First-principles data

With r2SCAN+rVV10, we obtain for N2 on a-HfO2 with 6.7 F per nm² (molecular adsorption, coverage 0.84 nm⁻²) (remark: one small patch, and a learned potential made the glass; the surface is metastable, as it has a lower form) a minimum N-Hf distance between adsorbate N and surface Hf of 2.53 angstrom and a largest N-N bond length change upon adsorption of -0.002 angstrom.